Simulation summary

1. amorphous In-Ga-Zn oxide (In:Ga:Zn = 10:1:1), In atom (bonded to 5 O; 3.41 Å from the defect) at interstitial H (charge -1; as H on metal; nearest metals In at 1.9 Å, In at 2.2 Å, In at 2.5 Å, In at 3.4 Å and In at 3.6 Å): LAK on r2SCAN geometries (remark: such values missed their lab check, which had only other elements; a learned potential made the glass; usually not the lowest form at this charge; includes a lasting rearrangement of the glass) QCC C_Q for In-115 246 MHz
2. amorphous In-Ga oxide (In:Ga = 1:1), In atom (bonded to 6 O; 2.84 Å from the defect) at an O vacancy holding two H (charge 0; as two H on metals; the missing O was bonded to 1 In and 2 Ga; nearest metals Ga at 1.8 Å, In at 2.1 Å, Ga at 2.9 Å, Ga at 3.0 Å and Ga at 3.3 Å): HSE06 on r2SCAN geometries (remark: such values missed their lab check, which had only other elements; a learned potential made the glass; includes a lasting rearrangement of the glass) QCC C_Q for In-115 323 MHz
3. amorphous In-Ga-Zn oxide (In:Ga:Zn = 3:1:2), In atom (bonded to 6 O; 2.89 Å from the defect) at interstitial H (charge -1; as a hydroxyl; nearest metals Zn at 2.5 Å, Ga at 2.9 Å, In at 2.9 Å, Ga at 2.9 Å and In at 3.0 Å): HSE06 on r2SCAN geometries (remark: such values missed their lab check, which had only other elements; a learned potential made the glass; it may ionize in a larger cell; metals trap two of the electrons, and in HSE06 such forms are almost never as stable as charge +1) QCC C_Q for In-115 -121 MHz
4. amorphous In-Ga-Zn-O (In:Ga:Zn = 4:2:3), In atom (bonded to 5 O; 3.27 Å from the defect) at an O vacancy holding one H (charge +1; as H on metal; the missing O was bonded to 1 In, 1 Ga and 1 Zn; nearest metals Ga at 2.0 Å, Zn at 2.0 Å, In at 2.2 Å, In at 3.2 Å and In at 3.3 Å): LAK on r2SCAN geometries (remark: such values missed their lab check, which had only other elements; a learned potential made the glass; includes a lasting rearrangement of the glass) QCC C_Q for In-115 -204 MHz
5. amorphous oxide of In and Zn in the atomic ratio 5:1, In atom (with a share of the trapped electrons; neighbours O at 2.11, 2.16, 2.25, 2.34 and 2.62 Å; nearest metal In at 2.98 Å; 2.4 Å from the defect) at an O vacancy (charge 0; the missing O was bonded to 4 In; nearest metals In at 2.0 Å, In at 2.1 Å, In at 2.3 Å, In at 2.4 Å and In at 3.5 Å): LAK on r2SCAN geometries (remark: such values missed their lab check, which had only other elements; a learned potential made the glass; it may ionize in a larger cell) QCC C_Q for In-115 298 MHz, quadrupolar asymmetry parameter ηQ 0.43
6. amorphous oxide of In and Zn in the atomic ratio 1:3, In atom (bonded to 5 O; to 6 O without the defect; 2.30 Å from the defect) at an O vacancy (charge +2; the missing O was bonded to 1 In and 4 Zn; nearest metals Zn at 2.0 Å, Zn at 2.0 Å, In at 2.3 Å, Zn at 2.8 Å and Zn at 2.9 Å): LAK on r2SCAN geometries (remark: such values missed their lab check, which had only other elements; a learned potential made the glass) QCC C_Q for In-115 147 MHz
7. a-InGaZnO4 cooled at a rate of 270 × 10¹² K/s, In atom (bonded to 6 O at 2.08 to 2.31 Å), defect-free, quenched sample 8: HSE06 on r2SCAN geometries (remark: such values missed their lab check, which had only other elements; a learned potential made the glass) QCC C_Q for In-115 -143 MHz
8. amorphous oxide of In and Ga in the atomic ratio 3:1, In atom (neighbours O at 2.15, 2.17, 2.17, 2.19, 2.19 and 2.23 Å; nearest metal In at 3.19 Å; 2.63 Å from the defect) at interstitial H (charge +1; as a hydroxyl; nearest metals In at 2.6 Å, In at 2.6 Å, Ga at 2.8 Å, In at 2.8 Å and In at 3.2 Å): LAK on r2SCAN geometries (remark: such values missed their lab check, which had only other elements; a learned potential made the glass; includes a lasting rearrangement of the glass) QCC C_Q for In-115 145 MHz, quadrupolar asymmetry parameter ηQ 0.47
9. amorphous In-Ga-Zn-O (In:Ga:Zn = 2:1:1), In atom (bonded to 6 O; 2.62 Å from the defect) at interstitial H (charge +1; as a hydroxyl; nearest metals In at 2.6 Å, In at 2.7 Å, In at 2.7 Å, Zn at 2.8 Å and Ga at 3.2 Å): LAK on r2SCAN geometries (remark: such values missed their lab check, which had only other elements; a learned potential made the glass) QCC C_Q for In-115 142 MHz
10. amorphous In-Ga-Zn-O (In:Ga:Zn = 5:1:6), In atom (bonded to 5 O; 2.73 Å from the defect) at interstitial H (charge +1; as a hydroxyl; nearest metals Zn at 2.6 Å, In at 2.7 Å, In at 2.7 Å, In at 2.9 Å and Zn at 2.9 Å): r²SCAN (remark: such values missed their lab check, which had only other elements; a learned potential made the glass) QCC C_Q for In-115 -186 MHz, quadrupolar asymmetry parameter ηQ 0.85
11. amorphous In-Ga-Zn oxide (In:Ga:Zn = 2:2:1), In atom (bonded to 5 O; 3.88 Å from the defect) at interstitial H (charge +1; as a hydroxyl; nearest metals In at 2.6 Å, In at 2.8 Å, In at 2.9 Å, In at 3.0 Å and Ga at 3.1 Å): HSE06 on r2SCAN geometries (remark: such values missed their lab check, which had only other elements; a learned potential made the glass) QCC C_Q for In-115 -214 MHz
12. amorphous In-Ga-Zn oxide (In:Ga:Zn = 1:1:4), In atom (bonded to 5 O; to 6 O without the defect; 2.69 Å from the defect) at interstitial H (charge -1; as a hydroxyl; nearest metals Zn at 2.2 Å, Zn at 2.7 Å, In at 2.7 Å, Zn at 2.7 Å and Zn at 2.8 Å): LAK on r2SCAN geometries (remark: such values missed their lab check, which had only other elements; a learned potential made the glass; it may ionize in a larger cell; metals trap two of the electrons, and in HSE06 such forms are almost never as stable as charge +1; the sign means little, as η is near 1) QCC C_Q for In-115 149 MHz